First-principles data

cubic Ca₃NTe in Pm3̄m | r2SCAN | computed band gap Eg 0.00 eV